Calculated properties

| crystal | method | remark | result |
|---|---|---|---|
| lone Cu adatom on an Ni-doped Cu(100) surface (1/4 of top-layer sites substituted) | transition-state theory on RPBE with r2SCAN+rVV10's prefactor | not checked against measurements; the added element's arrangement is assumed | Γ_hop per path in the easiest direction at 25 °C 120 s⁻¹; Γ_hop per path in the easiest direction at 100 °C 16000 s⁻¹; Γ_hop per path in the easiest direction at 250 °C 4e+06 s⁻¹; Γ_hop per path in the easiest direction at 400 °C 8.6e+07 s⁻¹ |
| one Ir adatom on strained Rh(111) (ε_xx = ε_yy = +1.5%) | transition-state theory on r2SCAN+rVV10 with PBEsol's prefactor | not checked against measurements; functionals disagree on its spin; the slab's magnetism may be an artefact | Γ_hop per path in the easiest direction at 25 °C 3.7e+08 s⁻¹; Γ_hop per path in the easiest direction at 100 °C 2.2e+09 s⁻¹; Γ_hop per path in the easiest direction at 250 °C 1.7e+10 s⁻¹; Γ_hop per path in the easiest direction at 400 °C 5.2e+10 s⁻¹ |
| single Cu adatom on a pseudomorphic monolayer Cu film on Mo(110) | transition-state theory on RPBE with r2SCAN+rVV10's prefactor | not checked against measurements; it's partly embedded in the top layer; the added element's arrangement is assumed | Γ_hop per path in the easiest direction at 25 °C 2.9e+08 s⁻¹; Γ_hop per path in the easiest direction at 100 °C 2e+09 s⁻¹; Γ_hop per path in the easiest direction at 250 °C 1.9e+10 s⁻¹; Γ_hop per path in the easiest direction at 400 °C 6.3e+10 s⁻¹ |
| isolated Pt adatom on single-layer WSe2 | transition-state theory on HSE06//r2SCAN+rVV10 with r2SCAN+rVV10's prefactor | the same calculation in r2SCAN+rVV10 missed its lab check on barriers | Γ_hop per path in the easiest direction at 25 °C 4200 s⁻¹; Γ_hop per path in the easiest direction at 100 °C 290000 s⁻¹; Γ_hop per path in the easiest direction at 250 °C 3.7e+07 s⁻¹; Γ_hop per path in the easiest direction at 400 °C 5.4e+08 s⁻¹ |
| a single Ru adatom on Nb(100) | transition-state theory on r2SCAN+rVV10 | this method missed its lab check on barriers; the program warned about an electronic state | Γ_hop per path in the easiest direction at 25 °C 1.6e-12 s⁻¹; Γ_hop per path in the easiest direction at 100 °C 1.3e-07 s⁻¹; Γ_hop per path in the easiest direction at 250 °C 0.048 s⁻¹; Γ_hop per path in the easiest direction at 400 °C 60 s⁻¹ |
| single W adatom on a bilayer of Ta adopting the in-plane lattice of W(110) | transition-state theory on r2SCAN+rVV10 | not checked against measurements; the added element's arrangement is assumed | Γ_hop per path in the easiest direction at 25 °C 20 s⁻¹; Γ_hop per path in the easiest direction at 100 °C 3300 s⁻¹; Γ_hop per path in the easiest direction at 250 °C 1.1e+06 s⁻¹; Γ_hop per path in the easiest direction at 400 °C 2.8e+07 s⁻¹ |
| isolated Cu adatom on Ru(0001) whose top layer contains Ga at a fraction of 1/4 | transition-state theory on r2SCAN+rVV10 with PBEsol's prefactor | not checked against measurements; the slab's magnetism may be an artefact; the added element's arrangement is assumed | Γ_hop per path in the easiest direction at 25 °C 5.9e+06 s⁻¹; Γ_hop per path in the easiest direction at 100 °C 7.4e+07 s⁻¹; Γ_hop per path in the easiest direction at 250 °C 1.3e+09 s⁻¹; Γ_hop per path in the easiest direction at 400 °C 6.5e+09 s⁻¹ |
| lone Cu ad-atom on Pd(111) | transition-state theory on r2SCAN+rVV10 with PBEsol's prefactor | this method missed its lab check on barriers; the slab's magnetism may be an artefact; only a scale, as the barrier is under 3 kT | Γ_hop per path in the easiest direction at 250 °C 1.4e+11 s⁻¹; Γ_hop per path in the easiest direction at 400 °C 2.6e+11 s⁻¹ |